{"compound": "cubic Al", "space_group": "Fm-3m", "system": "Ag dissolved", "method": "PBEsol on r²SCAN geometries", "remark": "the same calculation in r2SCAN missed its lab check on differences between solutes", "equilibrium vacancy-mechanism diffusion activation energy Q, measured from its lowest-energy site [eV]": 1.24}
{"compound": "cubic Au", "space_group": "Fm-3m", "system": "Y dissolved", "method": "RPBE on r²SCAN geometries", "remark": "the same calculation in r2SCAN missed its lab check on differences between solutes", "equilibrium vacancy-mechanism diffusion activation energy Q, measured from its lowest-energy site [eV]": 0.84}
{"compound": "hexagonal Re", "space_group": "P63/mmc", "system": "Pt dissolved", "method": "RPBE on r²SCAN geometries", "remark": "the same calculation in r2SCAN missed its lab check on differences between solutes", "equilibrium vacancy-mechanism diffusion activation energy Q, measured from its lowest-energy site [eV]": 5.08}
{"compound": "cubic Ir", "space_group": "Fm-3m", "system": "K dissolved", "method": "r2SCAN", "remark": "this method missed its lab check on differences between solutes", "equilibrium vacancy-mechanism diffusion activation energy Q, measured from its lowest-energy site [eV]": 3.40}
{"compound": "cubic W", "space_group": "Im-3m", "system": "K dissolved", "method": "RPBE on r²SCAN geometries", "remark": "the same calculation in r2SCAN missed its lab check on differences between solutes", "equilibrium vacancy-mechanism diffusion activation energy Q, measured from its lowest-energy site [eV]": 4.25}